Simulation summary

When the gas-phase reaction Al(CH3)I2 → AlI + CH3I is calculated with ωB97M-V//PBE0-D3(BJ) (remark: not checked against measurements), the molar reaction enthalpy at 298 K is 251.8 kJ/mol.
We ran r2SCAN meta-GGA on the 99 O atoms in a-In–Ga–Zn–O with cation ratio In:Ga:Zn = 1:2:1 (sample 3, generated by quenching, no defect introduced) (remark: not checked against measurements; a learned potential made the glass) and found that its standard deviation of the initial-state O 1s core-level shift across atoms is 0.35 eV, its lowest O 1s core-electron binding energy (CEBE) shift from the site average in the initial-state picture is -1.09 eV and its highest O 1s binding energy shift from the atoms' average in the initial-state approximation is 0.86 eV.
When aqueous [Hf(C6H5O7)(OH)(H2O)3] (distorted capped trigonal prismatic, singlet, ligand bound by 1 alcohol O and 2 carboxyl O, protonated at carboxyl O; ligand, in any protonation state: citrate) is calculated with ωB97M-V/SMD//B3LYP-D4 with no outer waters, the Wiberg bond order from Hf to the ligand's alcohol O is 0.62, the min. WBI, Hf–O(ligand carboxyl) is 0.42, the highest Hf–O(carboxyl) Wiberg bond order is 0.56, the WBO(Hf–OH) is 0.81, the min. Hf–O(aqua) Wiberg bond order (WBO) is 0.36 and the WBI_max(Hf–OH₂) is 0.37.
When Ru at the (210)[001] Σ5 STGB of bcc Mo (replacing Mo, 1.13 solute atoms per nm²) is calculated with r2SCAN meta-GGA, the min. Ru-Mo interatomic distance, d<sub>min</sub> is 2.51 Å, the Bader charge q<sub>B</sub> of the Ru impurity is -0.88 e and the GB expansion along the plane normal, referenced to the clean GB is -0.02 Å.
We ran PBEsol + defect scattering theory on interstitial Mo in Al8Mo3 (C2/m) (having pushed one Al off its site, cell with β = 101°) (remark: not checked against measurements; only the initial slope, as a whole at.% may add far less; may not be converged with the cell's size; less reliable, as a host atom has left its site) and found that its Tr(Δρ<sub>0</sub>)/(3c) (c → 0) is 10900 μΩ cm per at.%.
When the gas-phase reaction ZnCl(OMe) → Zn(OMe) + Cl is calculated with a collision-limit estimate on PBE0-D3(BJ) (remark: not checked against measurements), the log10 of the upper limit to the high-pressure-limit rate constant (s⁻¹) at 200 °C is -30.4, the log10 of the upper limit to the high-pressure-limit rate constant (s⁻¹) at 300 °C is -22.2 and the log10 of the upper limit to the high-pressure-limit rate constant (s⁻¹) at 400 °C is -16.4.
We ran HSE06-D3(BJ)//r2SCAN+rVV10 on the reaction In(C2H5)2* + F* → In vacancy + InF(C2H5)2(g) at a top In atom (originally bonded to 6 F) on InF3(01-12) (1.17 nm² cell) (remark: not checked against measurements; a state may be metastable) and found that its desorption energy of the etching product is 2.68 eV.
When an O atom (bonded to 2 In and 1 Zn; 2.91 Å from the defect) at an O vacancy holding two H (charge +2; as one H on metal and a hydroxyl; the missing O was bonded to 1 Ga and 3 Zn; nearest metals Zn at 1.8 Å, Zn at 1.9 Å, Zn at 2.7 Å, Ga at 3.1 Å and In at 3.4 Å) in am-InGaZnO<sub>4</sub> is calculated with r2SCAN meta-GGA (remark: such values missed their lab check; a learned potential made the glass), the electric quadrupole coupling constant C_Q of the O-17 nucleus is 5.82 MHz and the electric-field-gradient (EFG) asymmetry η is 0.32.
When the gas-phase reaction GeMe3(OEt) → GeMe3(OH) + C2H4 is calculated with r2SCAN-D4//PBE0-D3(BJ) (remark: not checked against measurements), the enthalpy change of the reaction at 298 K is 63.5 kJ/mol.
We ran RPBE-D3//r2SCAN+rVV10 on InMe3 adsorbed on a free monolayer of WS2 (coverage 0.72 per nm², intact) (remark: not checked against measurements) and found that its adsorption energy (negative if bound) is -0.63 eV.
When the reaction H* + H* → H2(g) (recombinative desorption) at two bonded surface atoms (Ga-H and N-H) on otherwise bare GaN (10-10) face strained +3.0% parallel to the surface (1.40 nm² surface cell) is calculated with r2SCAN+rVV10, the zero-point energy correction to the activation energy is -0.15 eV and the change in zero-point energy on reaction to the separated products is -0.24 eV.
We ran HSE06-D3(BJ)//r2SCAN+rVV10 on the reaction O-H* + Hf(MeCp)2Me(OMe) → O-Hf(MeCp)Me(OMe)* + MeCpH (first ligand exchange) on hydroxylated monoclinic HfO<sub>2</sub>(-111) with 2.3 terminal and 2.3 bridging OH/nm² (1.31 nm² surface cell) (remark: not checked against measurements) and found that its adsorption energy of the reactant before it reacts (negative values mean binding) is -1.85 eV, its E<sub>rxn</sub> (separated products vs. separated reactants) is -1.90 eV, its reaction energy from separated reactants to separated products, best site found is -2.40 eV, its energy change from separated reactants to products still adsorbed on the surface is -2.53 eV and its E<sub>des</sub> (product) is 0.63 eV.